Computed values

We ran rigid-ion Morse (force field) on the (001) surface of TiSiO4 in P2/c (4.5 Å film) (remark: doubtful) and found that its specific surface energy is 1.37 J m-2. We ran r²SCAN on VTaC2(10-10) surface in R-3m (thickness t = 5.3 Å) and found that its specific surface energy is 3.38 J m-2. When Hf4ZnSn(010) surface in C2/m (thickness t = 5.4 Å) is calculated with PBEsol, the specific surface energy is 2.02 J m-2. When NiZnSn2(10-10) surface in P-3m1 (thickness t = 7.2 Å) is calculated with LDA (remark: doubtful: it includes the strain energy of another functional's geometry), the specific surface energy is 1.06 J m-2. When the (010) surface of TaTiO4 in Cmmm (10.2 Å film) is calculated with SevenNet-l3i5 (machine-learned potential), the specific surface energy is 0.55 J m-2. When tetragonal YBa2Cu3O6(101) surface in P4/mmm (thickness t = 3.7 Å) is calculated with PW91 (remark: doubtful: it includes the strain energy of another functional's geometry), the specific surface energy is 0.78 J m-2. We ran PET-OMat-S (machine-learned potential) on Au3In(100) surface in Pmmn (thickness t = 9.4 Å) and found that its specific surface energy is 0.56 J m-2. We ran PBEsol on YMn2GeC(100) surface in Cmcm (thickness t = 3.7 Å) and found that its specific surface energy is 2.16 J m-2. We ran PET-MAD-S 1.6 (machine-learned potential) on 15R-zinc sulfide(11-20) surface in R3m (thickness t = 3.8 Å) and found that its specific surface energy is 0.44 J m-2. When the (10-11) surface of SnP3 in R-3m (16.3 Å film) is calculated with r²SCAN (remark: doubtful: it includes the strain energy of another functional's geometry), the specific surface energy is 0.38 J m-2. When SnOS(001) surface in P2_13 (thickness t = 5.7 Å) is calculated with MACE-MPA-0+D3(BJ) (machine-learned potential), the specific surface energy is 0.69 J m-2. We ran LDA on ordered GeS0.2Te0.8(010) surface in Cm (thickness t = 8.1 Å) and found that its specific surface energy is 0.41 J m-2. We ran PBEsol on TiGeO4(010) surface in Cmmm (thickness t = 9.6 Å) and found that its specific surface energy is 1.14 J m-2. When a (001)-oriented surface of CoSbS (cobalt antimony sulfide) in P2_13 (thickness t = 5.8 Å) is calculated with revPBE (remark: doubtful: it includes the strain energy of another functional's geometry), the specific surface energy is 0.85 J m-2. When a (111)-oriented surface of Mo (molybdenum) in Im-3m (thickness t = 7.3 Å) is calculated with spline MEAM (force field), the specific surface energy is 3.22 J m-2. In the lab, Mo (Im-3m) shows a mean surface energy of 1.96 J/m² (solid-vapor, at the melting point). When ordered Mg0.6Zn0.4O(100) surface in C2/m (thickness t = 17.3 Å) is calculated with PBE (remark: doubtful: it includes the strain energy of another functional's geometry), the specific surface energy is 2.51 J m-2. We ran PBEsol on a (11-20)-oriented surface of AgCrSe2 (silver chromium diselenide) in R3m (thickness t = 3.8 Å) (remark: doubtful: it includes the strain energy of another functional's geometry) and found that its specific surface energy is 0.48 J m-2. We ran r2SCAN+rVV10 on a (001)-oriented surface of milotaite (PdSbSe) (thickness t = 9.5 Å) (remark: doubtful: it includes the strain energy of another functional's geometry) and found that its specific surface energy is 0.67 J m-2. We ran PBEsol on LaSi2NbO8(100) surface in I-4m2 (thickness t = 3.4 Å) and found that its specific surface energy is 0.81 J m-2. We ran PET-MAD-S 1.6 (machine-learned potential) on a (100)-oriented surface of NaFeAs (sodium iron arsenide) in P4/nmm (thickness t = 9.7 Å) and found that its specific surface energy is 1.16 J m-2. We ran PBE on the (11-20) surface of BiSb in R3m (9.0 Å film) and found that its specific surface energy is 0.29 J m-2. We ran CHGNet 0.3.0 (machine-learned potential) on NiPt(11-20) surface in R-3m (thickness t = 8.0 Å) and found that its specific surface energy is 1.45 J m-2. We ran SevenNet-0 (machine-learned potential) on TiVSi4(110) surface in F222 (thickness t = 4.1 Å) and found that its specific surface energy is 1.55 J m-2. When the (110) surface of Ta2RuCo in P4/mmm (8.5 Å film) is calculated with PBEsol, the specific surface energy is 2.41 J m-2. We ran PBE on Li2LuCl5(100) surface in I4/m (thickness t = 12.1 Å) (remark: doubtful: it includes the strain energy of another functional's geometry) and found that its specific surface energy is 0.36 J m-2. When ordered Sn0.5Ge0.5O2(001) surface in P2_1/c (thickness t = 7.4 Å) is calculated with PBE+D3(BJ) (remark: doubtful: it includes the strain energy of another functional's geometry), the specific surface energy is 1.63 J m-2. We ran PBE on a (11-20)-oriented surface of CuInS2 (copper indium sulfide) in P3m1 (thickness t = 3.9 Å) and found that its specific surface energy is 0.24 J m-2. We ran PBEsol+D3(BJ) on a (11-20)-oriented surface of MgSiO3 (magnesium metasilicate) in R3c (thickness t = 4.8 Å) (remark: doubtful: it includes the strain energy of another functional's geometry) and found that its specific surface energy is 1.85 J m-2. When PtNiGe2(010) surface in Pmc2_1 (thickness t = 17.9 Å) is calculated with PBEsol, the specific surface energy is 1.91 J m-2. When Hf3C2N(001) surface in I4/mmm (thickness t = 20.6 Å) is calculated with PET-MAD-S 1.6 (machine-learned potential), the specific surface energy is 1.93 J m-2. We ran MACE-MPA-0 (machine-learned potential) on RuCuAl4(100) surface in I422 (thickness t = 8.9 Å) and found that its specific surface energy is 1.59 J m-2. We ran SevenNet-0 (machine-learned potential) on FeNiB(010) surface in Ima2 (thickness t = 10.0 Å) and found that its specific surface energy is 2.37 J m-2.